Computed values

underdense amorphous InGaZnO$_4$ of density 4.75 g/cm³, O atom (neighbours Zn at 1.86 Å (which has 3 O), Ga at 1.93 Å (4 O), Ga at 1.98 Å (5 O); 3.73 Å from the defect) at an O vacancy (charge +2; the missing O was bonded to 2 In and 1 Zn; nearest metals In at 2.5 Å, Zn at 2.6 Å, In at 2.7 Å, Ga at 3.3 Å and Ga at 3.6 Å) / LAK ΔSCF on r2SCAN geometries (remark: not checked against measurements; a learned potential made the glass; the structure isn't a minimum in HSE06; includes a lasting rearrangement of the glass; without the cell's charged background, about 0.2 eV higher per unit of positive charge) / O 1s XPS binding energy shift vs. the mean over O atoms in the defect-free film: 0.70 eV
an isolated pair of neutral N and Ti atoms, lowest electronic state found, head-on collision, by centre-of-mass energy / scalar-relativistic r2SCAN (remark: not checked against measurements; r2SCAN's free Ti atom has a configuration that isn't the lowest in CCSD(T)) / r$_{min}$(E = 1 eV): 1.199 angstrom / r$_{min}$(E = 3 eV): 1.157 angstrom / r$_{min}$(E = 10 eV): 1.057 angstrom / r$_{min}$(E = 30 eV): 0.912 angstrom / r$_{min}$(E = 100 eV): 0.722 angstrom
dissociative ionization of gaseous SnCl$_2$(C$_2$H$_4$) into SnCl(C$_2$H$_4$) + Cl⁺ + 2 e⁻ by electron impact / B2GP-PLYP-D3(BJ)//ωB97X-D3(BJ) (remark: not checked against measurements) / minimum energy thermochemically required for the reaction at 0 K: 16.63 eV
TiN (titanium mononitride) (#225), (9 $\bar{1}$ 1) surface plane, unreconstructed, vicinal to (100), lowest-energy edge termination in PBEsol at midway chemical potentials, whose least coordinated atom is N with 3 neighbours, with 0.5 more N atoms per period than the crystal and its terraces would have / LDA on rescaled PBEsol geometries (remark: not checked against measurements) / γ$_{surf}$ (chemical potentials midway between the pure elements' limits): 2.1 J m-2
HfO$_2$ (hafnia) (#14), baddeleyite structure, axes a < b < c, β = 100°, in compression along [010], other stresses relaxed / r2SCAN / interatomic distance of the most elongated Hf-O neighbor pair at 9% strain in compression: 2.323 angstrom
bare Ru(0001), band of the Mo-Cl stretch of Cl bonded to Mo (mixed with the Ru-O stretch of O bonded to Mo and Ru; one mode per cell) at the reacting site after the step MoO2Cl2 → MoO2Cl* + Cl*, 1.0 nm² cell / rev-vdW-DF2 (remark: not checked against measurements; the product may have lower forms) / infrared intensity I$_⊥$ (per cell, field perpendicular to the surface plane): 11 km/mol
fcc Ir (Fm-3m), Li on Ir's site / PBEsol (remark: this method missed its lab check) / triply degenerate eigenvalue of the elastic dipole tensor (> 0 for dilatation of the crystal): -6.3 eV
amorphous In-Ga-O with In:Ga = 3:1, In atom (bonded to 6 O; 2.74 Å from the defect) at interstitial H (charge -1; as a hydroxyl; nearest metals Ga at 2.5 Å, Ga at 2.5 Å, In at 2.5 Å, In at 2.6 Å and In at 2.7 Å) / LAK on r2SCAN geometries (remark: such values missed their lab check, which had only other elements; a learned potential made the glass; metals trap two of the electrons, and in HSE06 such forms are almost never as stable as charge +1; the sign means little, as η is near 1) / C_Q(¹¹⁵In): 242 MHz
thermal ALD of NiAl on Al/Ni-terminated NiAl(110) from NiCp(NO), then Al(CH3)3, then H2, doses: 10 Pa for 2 s then 100 Pa for 10 s then 100 Pa for 10 s, with 5 s purges / a mean-field microkinetic model on r2SCAN+rVV10//rev-vdW-DF2 (worse than guessing on published processes) (remark: this model missed its lab check; the model has no sink for the precursor's carbon, so any that stays limits growth; saturation is unsure, as dense layers rebuild the surface; no growth of NiAl, with solid Al2O3 favoured; that may be false, as this functional puts deposition too far uphill; not yet steady) / net Al deposition per ALD cycle at 300 °C: 0.14 atoms/nm² / net Ni deposition per ALD cycle at 300 °C: 0.048 atoms/nm²
loss of one H atom from adsorbed Si$_2$H$_6$ to the Mo(110) surface, leaving SiH$_3$SiH$_2$* and H*, at a fluorine precoverage of 7.1 atoms per nm², 1.12 nm² cell / harmonic transition-state theory on rev-vdW-DF2 (remark: this method missed its lab check on clean surfaces' barriers; the barrier may be far too high, as the path may not begin at the reactant's lowest pose; the layer rearranges into a higher form than its reference, and a lower one may exist) / log10 of the reactive sticking coefficient at 300 °C, neglecting site blocking by the layer: 0.0
one N atom replacing one O atom in amorphous In-Ga oxide (In:Ga atomic ratio 1:5), at an O site originally bonded to Ga at 1.87 Å, Ga at 1.94 Å, In at 2.16 Å, Fermi level at the conduction band minimum, against ½N2 and ½O2 / HISS (remark: a learned potential made the glass; not checked against measurements, and a related check on crystals missed; one site in one model; includes a lasting rearrangement of the glass) / E$_f$ (q = +1): 6.15 eV
SiC (silicon carbide) (#186), substitutional Sc on the Si site at the (6,2) double Shockley stacking fault on the (0001) plane, 4H polytype, Zhdanov numbers counted towards the Si face, charge -1, relative to its cubic site in the bulk on the polar fault's lower-energy side / HSE06 on r2SCAN geometries (VASP) (remark: not checked against measurements; uncertain by about 0.01 eV from the potential step across the fault) / segregation energy E$_{seg}$ (negative if favorable) in locally cubic stacking, 0.9 Å from the fault center on the anion-face side: 0.423 eV / site energy at 1.6 Å from the fault center toward the cation face (cubic stacking): 0.355 eV / site energy at 4.1 Å from the fault center toward the cation face (cubic stacking): 0.264 eV
amorphous Ga$_2$O$_3$ (a-Ga$_2$O$_3$), Ga atom (neighbours O at 1.87, 1.93 and 1.96 Å; nearest metal Ga at 3.16 Å; 1.71 Å from the defect) with the most spin in its sphere at an O vacancy (charge +1; the missing O was bonded to 3 Ga; nearest metals Ga at 1.7 Å, Ga at 2.5 Å, Ga at 2.6 Å, Ga at 3.6 Å and Ga at 3.6 Å) / r2SCAN (remark: a learned potential made the glass; this form is never the stable one in HSE06) / atomic s spin population ρ$_s$ in the PAW sphere: 0.222 electrons / p-orbital spin population in the atom's PAW sphere: 0.126 electrons / d component of the site-projected spin magnetisation (PAW sphere): 0.000 electrons
gas-phase reaction Sc(NHMe)3 → ScH(NHMe)2 + HN=CH2 / ωB97M(2)//PBE0-D3(BJ) (remark: not checked against measurements) / ΔH$_{rxn}$ at 298 K: 210.5 kJ/mol
Zn_Ru at the Σ5(310)[001] STGB in RuAl (CsCl structure), 3.55 solute atoms per nm² / r2SCAN / nearest-neighbor Zn-Al distance (shortest): 2.44 angstrom / nearest-neighbor Zn-Ru distance (shortest): 2.50 angstrom / shortest Zn–Zn interatomic distance: 2.98 angstrom / net Bader charge of the Zn solute atom: 0.01 e / segregation-induced normal expansion of the grain boundary, relative to the undecorated boundary: 0.02 angstrom
amorphous In-Ga-Zn-O (In:Ga:Zn = 1:1:2), O atom (bonded to 3 In and 1 Zn; 2.64 Å from the defect) at interstitial H (charge -1; as a hydroxyl; nearest metals Ga at 2.3 Å, Zn at 2.4 Å, Zn at 2.5 Å, Ga at 2.6 Å and In at 2.8 Å) / HSE06 on r2SCAN geometries (remark: such values missed their lab check; a learned potential made the glass; metals trap two of the electrons, and in HSE06 such forms are almost never as stable as charge +1; includes a lasting rearrangement of the glass) / ¹⁷O QCC (C_Q): -1.65 MHz